Task: estimate the DFT-PBEsol result for CdBeSeTe [P3m1].
Answer: mass density 5.452 g/cm^3, average distance from each atom to its closest neighbor 2.458 Å, lattice constant a 4.063 Å, c 6.987 Å and mean distance between the beryllium site and the 4 closest atoms 2.417 Å

Task: estimate the rev-vdW-DF2 result for W2Sn2Se3Te5 [P3m1].
Answer: mass density 7.721 g/cm^3, average distance from each atom to its closest neighbor 2.792 Å, lattice constant a 3.570 Å, c 28.84 Å and mean distance between the tin site and the 6 closest atoms 2.986 Å

Q: What does DFT-PBE give for In2GaBSb4 [R3m]?
A: The mass density is 5.478 g/cm^3, the average distance from each atom to its closest neighbor is 2.598 Å, the lattice constant a is 4.380 Å, the c is 43.63 Å and the mean distance between the boron site and the 4 closest atoms is 2.529 Å.

Task: estimate the DFT-PBEsol result for MnNi2Cu2 [I4/mmm].
Answer: mass density 8.956 g/cm^3, average distance from each atom to its closest neighbor 2.465 Å, lattice constant a 2.504 Å, c 17.70 Å and mean distance between the manganese site and the 12 closest atoms 2.540 Å